Simulation summary

Sn2Ge3Si3 (space group Cm) was studied in GLLB-SC, where its harmonic mean of the directional hole effective masses equals 0.107 m_e.